DFT results

At the HSE06-D3(BJ)//r²SCAN+rVV10 level, the etch step (*Ge)2(*GeH)Ge(SH) + HBr(g) → (*Ge)2(*GeH)GeBr + H2S(g) (HBr replacing SH) on Ge(100)-(2×1) saturated with coadsorbed SH and H (one of each per dimer, SH in a same-side arrangement along the row) (Ge centre, initial d(Ge–S) = 2.27 Å, d(Ge–Ge) = 2.45, 2.46, 2.51 Å, breaking the bond initially 2.27 Å long, 1.28 nm² cell) (remark: its k-points omit Γ, so the gap may be too wide) shows a computed gap of the thin slab with its surface states (before the step) of 1.73 eV, a highest occupied level of the slab (before the step, relative to vacuum) of -5.61 eV, a lowest unoccupied level of the slab (before the step, relative to vacuum) of -3.87 eV, a computed gap of the thin slab with its surface states (at the transition state) of 1.50 eV, a computed gap of the thin slab with its surface states (after the step, with any gaseous product gone) of 1.75 eV and a highest occupied level of the slab (after the step, with any gaseous product gone, relative to vacuum) of -5.69 eV.
At the r²SCAN-D4//ωB97X-D3(BJ) level, the gas-phase dissociative electron attachment e⁻ + As(NEtMe)2(OH) → As(NEtMe)2⁻ + OH (remark: not checked against measurements) shows a thermochemical threshold energy at 0 K of 2.73 eV.